According to r2SCAN+U, Cu3La4O12W [#14] has an energy of formation of -2.62 eV/atom.

At the r2SCAN+rVV10 level, Ag12AsCd11Ga12GdTe35 [#8] shows an energy of formation of -0.37 eV/atom.

At the r2SCAN level, Ca9CdO10 [C2/m] shows an energy of formation of -3.03 eV/atom.

At the r2SCAN level, CrCoB8 [P2/m] shows an energy of formation of -0.16 eV/atom.

At the r2SCAN level, NaCa3Al9Te16 [P1] shows an energy of formation of -0.81 eV/atom.

According to r2SCAN, B2Fe2Th [#70] has an energy of formation of -0.26 eV/atom.

According to r2SCAN+rVV10, AcCsTe2 [#227] has an energy of formation of -1.75 eV/atom.

According to r2SCAN, CaGeIn3N5 [#20] has an energy of formation of -0.33 eV/atom.

At the r2SCAN level, KSc3Zr2S6 [R-3m] shows an energy of formation of -1.89 eV/atom.

According to r2SCANh, Ag15CuNbO48Ta15 [#146] has an energy of formation of -2.24 eV/atom.

At the r2SCAN+rVV10 level, As2Ge2S5 [#164] shows an energy of formation of -0.12 eV/atom.

At the LAK level, Al2Be8Mg7P32Si15 [#81] shows an energy of formation of -0.45 eV/atom.

At the r2SCAN level, AuC3V4 [#194] shows an energy of formation of -0.51 eV/atom.

At the OFR2 level, IrPd3Pt4Si4 [#215] shows an energy of formation of -0.69 eV/atom.

According to HSE06, magnesium orthogermanate [#227] has an energy of formation of -2.42 eV/atom.

At the r2SCAN level, AlCuO6Si2 [#15] shows an energy of formation of -2.62 eV/atom.

According to HSE06, Ca4Hf3O10 [#61] has an energy of formation of -3.40 eV/atom.

According to r2SCAN, AuCo2Ge4 [#166] has an energy of formation of -0.01 eV/atom.

According to r2SCAN, MnAuBi4 [P21/c] has an energy of formation of 0.05 eV/atom.

At the r2SCAN level, IO12Sr5V3 [#176] shows an energy of formation of -3.05 eV/atom.

At the HSE06 level, Mg4O5Pb [#87] shows an energy of formation of -2.15 eV/atom.

According to r2SCAN+rVV10, beryllium telluride [#216] has an energy of formation of -0.46 eV/atom.

At the PBEsol level, PtSiTi [#216] shows an energy of formation of -0.98 eV/atom.

At the r2SCAN level, B36N36Zn7 [#8] shows an energy of formation of -1.17 eV/atom.

According to r2SCANh, CsBeSiH5 [C2/m] has an energy of formation of -0.20 eV/atom.

According to r2SCAN, Ir4LaSr [#166] has an energy of formation of -0.56 eV/atom.

According to r2SCAN, H2STh [#59] has an energy of formation of -1.27 eV/atom.

According to r2SCAN, trizirconium tetranitride [#176] has an energy of formation of -1.65 eV/atom.

According to r2SCAN, Ga2Ni3Si4 [#71] has an energy of formation of -0.38 eV/atom.

At the r2SCAN level, GeLaO5Rh [#55] shows an energy of formation of -2.20 eV/atom.

According to r2SCAN, Ba2Cu2Pt [#71] has an energy of formation of -0.33 eV/atom.

According to r2SCAN, Al3B2LiO10Si [#7] has an energy of formation of -2.98 eV/atom.